dissociation of Si(CH3)2(OC(CH3)(CHC(CH3)(O)))* into Si(CH3)(OC(CH3)(CHC(CH3)(O)))* and CH3* on Ru(0001)
functional: optB88-vdW//rev-vdW-DF2
remark: the same calculation in rev-vdW-DF2 missed its lab check
activation energy from the adsorbed reactant: 0.29 eV

atomic O adsorbed on α-quartz SiO2(0001) with 9.7 geminal silanols per nm², 0.70 adsorbates per nm²
functional: r2SCAN+rVV10
remark: at best metastable, as a reacted form is lower in r2SCAN+rVV10; a bond of the surface opens
adsorption-induced deformation energy of the surface: 3.74 eV
interaction energy of adsorbate and substrate frozen in their adsorbed geometries: -4.81 eV
non-local dispersion part of the adsorption energy: -0.08 eV
ZPE change on adsorption: 0.10 eV
harmonic wavenumber of the highest-frequency adsorbate mode: 955 cm^-1